Formula, Symmetry, Case, Method, Result
FeB-type titanium monosilicide, -, [001] axis strained uniaxially by +2%, r2SCAN, longest center-to-vertex distance in the Si coordination polyhedron 2.772 Å; mean strain normal to the load axis -0.416 %
HfTi2TaSi4, "Pmmm, #47", P = 4 GPa, r2SCAN, longest center-to-vertex distance in the Si coordination polyhedron 2.966 Å; relative change in volume ΔV/V_0 -2.775 %
MgSiO3 (magnesium metasilicate), "Pbcn, #60", under biaxial strain of +2.4% in the (001) plane, LDA, longest center-to-vertex distance in the Si coordination polyhedron 1.667 Å; out-of-plane strain normal to (001) -1.405 %
PdNiSi2, "Pmn21, #31", [010] axis strained uniaxially by -1.2%, PBEsol, longest center-to-vertex distance in the Si coordination polyhedron 2.687 Å; mean strain normal to the load axis 0.389 %